First-principles data

Si dangling bond with two Si and one O back bonds near the Si(001)/HfO2 interface, 0.4 Å into the Si from interface 1, the upper (001) face of Si against HfO2, total charge 0, reaction: Si-H + HF → Si-F + H2 by RPBE + transition-state theory with a kT/h prefactor (remark: one path at one site in one model; not checked against measurements) → log10 kf (kf in s⁻¹, ZPE-corrected) at 125 °C 6.8, log10 kf (kf in s⁻¹, ZPE-corrected) at 400 °C 9.5, log10(k_reverse [s⁻¹]) at 125 °C, incl. ZPE -6.9, log10(k_reverse [s⁻¹]) at 400 °C, incl. ZPE 1.4